DFT results

Q: What does transition-state theory on HSE06-D3(BJ)//r2SCAN+rVV10 give for H2 adsorbed on amorphous HfO2 at an OH density of 6.7 per nm² on which Ru(dmpd)2 has reacted with a surface O-H* to give O-Ru(dmpd)* and Hdmpd (1.19 nm² surface unit cell, gas-phase pressure of 10 Pa) (remark: not checked against measurements; one patch of a glass that a learned potential made; the precursor's own reaction is doubtful)?
A: The common logarithm of the fraction of sites occupied by the intact molecule at equilibrium at 250 °C, disregarding reactions is -7.6.

Q: What does transition-state theory on rev-vdW-DF2//r2SCAN+rVV10 give for tris(acetylacetonato)iridium adsorbed on bare (100) face of TiN (1.78 nm² surface unit cell, gas-phase pressure of 10 Pa) (remark: not checked against measurements; the adsorbed molecule has a nearly broken bond)?
A: The common logarithm of the fraction of sites occupied by the intact molecule at equilibrium at 250 °C, disregarding reactions is 0.0.